DFT results

Task: estimate the GLLB-SC result for tetragonal Ba₂OTe (space group P4/nmm, No. 129).
Answer: theoretical band gap 3.8 eV
As measured, it has an optical gap of 3.0 eV (approximate value).

Q: What does DFT-HSE06 give for YAu4Sn (space group P6/mmm) (remark: without LO-TO splitting)?
A: The top optical phonon is 189 cm⁻¹.

Q: What does DFT-PBEsol give for Sc2AsPO6 (space group R3m)?
A: The lowest optical phonon at the zone centre (negative if imaginary) is 87.31 cm⁻¹, the mean electronic relative permittivity is 3.954, the long-wavelength refractive index (mean over directions) is 1.988 and the birefringence (extraordinary less ordinary index) is -0.137.

Task: estimate the DFT-PBEsol result for A15 V3Pd (space group Pm-3n) (remark: without LO-TO splitting).
Answer: top optical phonon 267 cm⁻¹